First-principles data

With HSE06, we obtain for an O-vacancy–2H complex near the interface of an orthorhombic Hf0.5Zr0.5O2(100) layer on amorphous SiO2 (5.9 Å into the orthorhombic Hf0.5Zr0.5O2 from interface 1) (remark: one site in one model; not checked against measurements) a binding energy (positive if bound) relative to 2 separate atoms of interstitial H 6.2 Å into the orthorhombic Hf0.5Zr0.5O2 (Fermi level at mid-gap of orthorhombic Hf0.5Zr0.5O2) of 0.35 eV and a binding energy (positive if bound) relative to 2 separate atoms of interstitial H 6.2 Å into the orthorhombic Hf0.5Zr0.5O2 (Fermi level at the CBM of orthorhombic Hf0.5Zr0.5O2) of 0.31 eV.